[r²SCAN] ordered GaP0.5As0.5 (space group P3m1), +2.25% shear strain between [11-20] and [1-100]: E_strain = 1.800 meV per atom, shear stress = 1.193 GPa